## reduced-density amorphous InGaZnO4 (ρ = 5.24 g cm⁻³), O atom (bonded to 2 In and 1 Ga at 1.87 to 2.13 Å), pristine structure from quench run 2
LAK on r²SCAN geometries results
remark: such values missed their lab check; a learned potential made the glass
C_Q(¹⁷O): 4.91 MHz